Task: estimate the r²SCAN result for Ag2Ga2Se3Te (space group C2).
Answer: computed bandgap 0.80 eV

Q: What does HSE06 give for AgAuBr6 (space group R-3)?
A: The computed Eg (direct) is 1.065 eV.

Task: estimate the PBEsol result for MgN2Zn2 (space group P-3m1) (biaxial ε∥ = +1%, (0001) plane).
Answer: computed bandgap 0.33 eV

Q: What does r²SCAN give for Al2As5B2In (space group Cm)?
A: The mean separation ⟨d⟩ between aluminum and its 4 closest neighbors is 2.441 angstrom and the mean separation ⟨d⟩ between indium and its 4 closest neighbors is 2.589 angstrom.